Calculated properties

Task: estimate the PBEsol + Boltzmann transport with a constant relaxation time result for CaCoSi (P4/nmm, no. 129) (r²SCAN geometry) (remark: the same calculation in r2SCAN missed its lab check on Hall coefficients for a constant mean free path; without dispersion, so weakly bound layers or chains may lie too far apart).
Answer: ordinary weak-field Hall coefficient at 295 K (negative if electron-like) (field along a) 1.90 ×10⁻¹⁰ m³/C, ordinary weak-field Hall coefficient at 295 K (negative if electron-like) (field along c) 1.26 ×10⁻¹⁰ m³/C and ordinary weak-field Hall coefficient at 295 K (negative if electron-like) (averaged over directions) 1.69 ×10⁻¹⁰ m³/C